With r²SCAN, we obtain for hexagonal Lu (P6_3/mmc, no. 194) (+1% equibiaxial strain in (0001)) a ρ(300 K) of 48.6 micro-ohm cm. In experiments on unstrained Lu (hexagonal, P63/mmc), the resistivity is 58.2 μΩ cm (290 to 300 K).

With GW (G₀W₀@PBE), we obtain for rock-salt AgCl (Fm-3m, no. 225) (P = 2 GPa) a computed VBM–CBM gap of 2.11 eV. When AgCl (Fm-3m) at ambient pressure is measured, the band gap is 3.2 eV (298 K).